Computed values

According to r²SCAN, Rh2Pt4Sb [C2/m] has a Rh 4d electron count per atom (filled states) of 8.4, a centroid of the occupied Rh 4d PDOS (EF = 0) of -2.59 eV, a Pt 5d electron count per atom (filled states) of 9.0, a centroid of the occupied Pt 5d PDOS (EF = 0) of -3.46 eV, a Sb 5s electron count per atom (filled states) of 1.5 and a centroid of the occupied Sb 5s PDOS (EF = 0) of -11.00 eV.

According to r2SCAN+rVV10, C10H15NO [P21] has an elastic modulus c44 of 10.5 GPa, an elastic modulus c55 of 9.0 GPa, an elastic modulus c66 of 11.6 GPa, an elastic modulus c15 of -2.9 GPa, an elastic modulus c25 of -3.2 GPa and an elastic modulus c35 of -5.1 GPa.

At the r²SCAN level, AgMnS2 [P63/mmc] shows an unscreened intraband plasma energy of 2.05 eV, a minimum Drude plasma frequency over polarization directions of 0.10 eV, a first (lowest) plasmon energy of 5.93 eV, a solar absorptivity of the opaque material of 65 %, a luminous transmittance of a 10 nm thick film of 47 % and a bandwidth of hyperbolic dispersion of 0.46 eV.

At the r2SCAN+U level, RbCoCr2O8 [P-1] shows a me* (3° from [1−10]) of 1.4 m₀, a me* (3° from [110]) of 8.5 m₀ and an electron mass 4° off the ab-plane normal of 31 m₀.

According to r2SCAN+U, triclinic Cu2FeV3(PO4)6 [P1, #1] has a net magnetic moment μ of 0.14 Bohr magnetons per atom.

According to r²SCAN, orthorhombic Mg2Pd3Zn3 [Pmmm, #47] has an optical dielectric constant (real part, 633 nm) of -13 and an imaginary permittivity ε″ at 633 nm of 5.9.

At the r²SCAN level, tetragonal TiTaFeRu [P4mm, #99] shows an unscreened intraband plasma energy of 4.39 eV, a minimum Drude plasma frequency over polarization directions of 4.30 eV, a first (lowest) plasmon energy of 15.75 eV, a solar absorptivity of the opaque material of 44 %, a luminous transmittance of a 10 nm thick film of 16 % and a bandwidth of hyperbolic dispersion of 0.00 eV.

At the GW (G₀W₀@HSE06) level, tetragonal Ag2BeSnSe4 [I-42m, #121] shows a Z_VBM of 0.76 and a Z_CBM of 0.78.